* Lu3ZrS4 (Pm-3m, no. 221): DFT-PBEsol (remark: doubtful) density of states within about 0.2 eV of the Fermi energy 0.548 states/eV per atom
* Pb2Mn2Te5 (P-3m1, no. 164): r2SCAN+rVV10 density of states within about 0.2 eV of the Fermi energy 0.309 states/eV per atom, spin polarisation of the electronic states near the Fermi level 83.33 %, maximum spin magnetic moment on a single atom 4.216 μ_B
* CoPdSi2 (P21), -2.4% uniaxial strain along [100]: PW91 density of states within about 0.2 eV of the Fermi energy 0.420 states/eV per atom
* CaHgBi (F-43m, no. 216): PBE+D3 density of states within about 0.2 eV of the Fermi energy 0.684 states/eV per atom, average Fermi velocity 4.776 10⁵ m/s
* WMo (C2/m, no. 12), +1.5% uniaxial strain along [010]: DFT-PBEsol density of states within about 0.2 eV of the Fermi energy 0.543 states/eV per atom, energy relative to the unstrained structure 3.850 meV per atom, σ (uniaxial, tension positive) 5.309 GPa
* Bi2SbS3 (P-3m1, no. 164), on the lattice of Bi2SbSe3: WC density of states within about 0.2 eV of the Fermi energy 0.617 states/eV per atom
* Sn6Ge3Si (R3m): PBE+SOC density of states within about 0.2 eV of the Fermi energy 0.124 states/eV per atom
* LiPbN (P42/mmc): DFT-PBEsol density of states within about 0.2 eV of the Fermi energy 0.242 states/eV per atom, G_VRH 10.94 GPa, Hill-averaged Young's modulus 31.08 GPa, elastic stiffness constant C11 106.6 GPa, elastic stiffness constant C12 31.26 GPa, elastic stiffness constant C13 50.60 GPa
* In4NSb3 (P-4m2, no. 115): PBE+D3(BJ) density of states within about 0.2 eV of the Fermi energy 0.206 states/eV per atom
* Nb2Ta3Ru3 (R-3m, no. 166), at 6 GPa: PW91 density of states within about 0.2 eV of the Fermi energy 0.973 states/eV per atom
* EuGe2-type CaSi2 (P-3m1, no. 164): revPBE density of states within about 0.2 eV of the Fermi energy 0.174 states/eV per atom, average Fermi velocity 6.230 10⁵ m/s, energy relative to the R-3m phase 20.77 meV per atom
* W3CP2 (R32, no. 155): DFT-PBE density of states within about 0.2 eV of the Fermi energy 0.400 states/eV per atom, G_VRH 140.2 GPa, Hill-averaged Young's modulus 358.9 GPa, elastic stiffness constant C11 403.2 GPa, elastic stiffness constant C12 176.6 GPa, elastic stiffness constant C13 197.5 GPa
* LaYPt4Si4 (Cmmm, no. 65), +1% uniaxial strain along [100]: DFT-r2SCAN density of states within about 0.2 eV of the Fermi energy 0.329 states/eV per atom, energy relative to the unstrained structure 0.230 meV per atom, σ (uniaxial, tension positive) 0.654 GPa
* Ta2Nb3N5 (Immm, no. 71): PW91 (remark: doubtful) density of states within about 0.2 eV of the Fermi energy 0.329 states/eV per atom
* HfZr3C3N (R3m, no. 160), +1.6% biaxial strain in the (11-20) plane, other dimensions held: DFT-PBEsol density of states within about 0.2 eV of the Fermi energy 0.163 states/eV per atom, energy relative to the unstrained structure 11.38 meV per atom, average in-plane stress (tensile positive) 9.074 GPa
* HfCrN2 (P-6m2), on the lattice of HfTiN2: DFT-PBE density of states within about 0.2 eV of the Fermi energy 0.494 states/eV per atom, spin polarisation of the electronic states near the Fermi level 31.13 %, maximum spin magnetic moment on a single atom 1.865 μ_B
* Mn3GaN (Pm-3m, no. 221), +1.6% biaxial strain in the (001) plane, other dimensions held: DFT-PBEsol density of states within about 0.2 eV of the Fermi energy 0.713 states/eV per atom, spin polarisation of the electronic states near the Fermi level -29.76 %, maximum spin magnetic moment on a single atom 1.048 μ_B, energy relative to the unstrained structure 10.07 meV per atom, average in-plane stress (tensile positive) 9.442 GPa [measured: unstrained Mn3GaN (cubic, Pm-3m): ordered moment = 2.34 μB (for Mn, 4.2 K)]
* PtPd2NiSi2 (P-4m2): DFT-r2SCAN density of states within about 0.2 eV of the Fermi energy 0.478 states/eV per atom
* LaGe3 (Pm-3m): AM05 density of states within about 0.2 eV of the Fermi energy 0.589 states/eV per atom
* PtGe (F-43m), at 4 GPa: revPBE+SOC density of states within about 0.2 eV of the Fermi energy 0.418 states/eV per atom, average Fermi velocity 9.196 10⁵ m/s
* NaCl-type ScAs: DFT-PBE density of states within about 0.2 eV of the Fermi energy 0.136 states/eV per atom, ħω_p (directional average) 2.887 eV, directionally averaged resistivity–mean free path product 41.94 10⁻¹⁶ Ω m²
* ZrMoO6 (Pmm2, no. 25), -3% biaxial strain in the (100) plane, other dimensions held: DFT-PBEsol density of states within about 0.2 eV of the Fermi energy 0.927 states/eV per atom, energy relative to the unstrained structure 24.45 meV per atom, average in-plane stress (tensile positive) -8.479 GPa
* ZrTiCo2Si4 (Pm), +3% biaxial strain in the (100) plane: DFT-PBEsol density of states within about 0.2 eV of the Fermi energy 0.544 states/eV per atom, energy relative to the unstrained structure 22.48 meV per atom, average in-plane stress (tensile positive) 8.612 GPa
* MgZn3B (P6/mmm, no. 191), at 6 GPa: WC density of states within about 0.2 eV of the Fermi energy 0.305 states/eV per atom